Simulation summary

Formula, Case, Method, Remark, Isotropic ¹¹⁵In hyperfine coupling [MHz], Principal ¹¹⁵In hyperfine value (smallest in size) [MHz], Principal ¹¹⁵In hyperfine value (middle in size) [MHz], Principal ¹¹⁵In hyperfine value (largest in size) [MHz]
amorphous InGaZnO4 (cooled at 270 K/ps), "In atom (neighbours O at 2.09, 2.15, 2.17 and 2.19 Å; nearest metal Zn at 2.97 Å; 2.38 Å from the defect) at an O vacancy holding one H (charge 0; as H on metal; the missing O was bonded to 1 In, 1 Ga and 2 Zn; nearest metals Ga at 1.8 Å, Zn at 1.9 Å, Zn at 2.2 Å, In at 2.4 Å and Zn at 3.4 Å)", LAK on r2SCAN geometries, not checked against measurements; a learned potential made the glass; it may ionize in a larger cell; the isotropic part lacks core polarization; this form is never the stable one in HSE06, 1328, 1283, 1286, 1414